Simulation summary

crystal, symmetry, system, theory, result
GaAl3SiO8, No. 8, -, GGA-PBEsol, average ε∞ 3.269; static refractive index n(0) averaged over directions 1.808
TaPt, Cmcm, "+3% biaxial strain in the (010) plane, other dimensions held", r2SCAN meta-GGA, lowest optical-branch frequency at the BZ center (negative for an imaginary mode) 70.91 cm⁻¹